Calculated properties

At the r2SCAN+rVV10 level, bis(ethylcyclopentadienyl)ruthenium adsorbed on a full inhibitor layer of (dimethylamino)trimethylsilane (bound by SiMe3(NMe2) → SiC5H14N* + ½ H2; 1.9 per nm²), less one molecule per cell, on clean Ru(0001) surface (simulation cell cross-section 1.57 nm²) shows a nearest-neighbour distance from the molecule's H to surface Ru of 1.79 Å, a smallest adsorbate–substrate Ru–Ru separation of 2.47 Å, an elevation of the precursor's Ru above the highest non-hydrogen atom of the undisturbed layer of -2.6 Å and a q_Bader of the adsorbed molecule of -0.33 e.